Within PBEsol (partly with r2SCAN force constants) + T-matrix and Boltzmann transport, a gallium-on-carbon substitution (Ga_C) in 3C-SiC ([defect] = 1×10²⁰ cm⁻³, q = -1, ignoring scattering from mobile carriers) (remark: the same calculation in r2SCAN missed its lab check on dopants that give free carriers) is found to have a mean inverse phonon lifetime at 2 THz from the defect mass difference alone of 0.37 ns⁻¹, a mean inverse phonon lifetime at 3 THz from the defect mass difference alone of 2.5 ns⁻¹, a mean inverse phonon lifetime at 4 THz from the defect mass difference alone of 13 ns⁻¹, a mean inverse phonon lifetime at 6 THz from the defect mass difference alone of 190 ns⁻¹, a mean inverse phonon lifetime at 8 THz from the defect mass difference alone of 93 ns⁻¹ and a mean inverse phonon lifetime at 12 THz from the defect mass difference alone of 63 ns⁻¹.